DFT results

DFT (PBEsol) predicts that the (11-20) surface of AgCl (R3m) (4.2 Å film) has an ionization energy of 5.95 eV. In experiments on AgCl (Fm-3m), the ionisation energy is 6 eV (photoemission threshold).
HSE06+D3 gives a sheet of SiP (R-3m) (1 layer) an energy of cleavage of 0.23 J m-2.
DFT (r2SCAN) gives Mg_{Zn} in SrLa3Zn2 (P4/mmm) (1 of 8 replaced) a substitutional energy of 0.52 eV.
DFT (r2SCAN) predicts that Ru2Cl5I (Amm2) has a DOS near E_F (about ±0.4 eV) of 0.670 states/eV per atom.
DFT (r2SCAN) gives neutral V_{Zn} in Ti6ZnSn (Pm-3) (cell size N_atoms = 32) a mean radial shift ⟨Δr⟩ of the defect's first neighbours (negative if inward) of 0.015 Å and a largest host-atom relaxation distance of 0.019 Å.
DFT (PBEsol) predicts that Zn_{Al} (site 1 of 4) in Co5Cu2Al7 (P4/mmm) (14.3% Zn-doped) has a DOS near E_F (about ±0.4 eV) of 0.427 states/eV per atom.
DFT (PBEsol) predicts that the (010) surface of Pd3As2 (Ibam) (15.4 Å film) has a WF of 4.64 eV.
DD-RSH-CAM gives a neutral F vacancy in SrSnF6 (R-3) (32-atom cell) a calculated energy gap between occupied and unoccupied states of 5.658 eV and a total spin magnetic moment of the cell of 1 μB.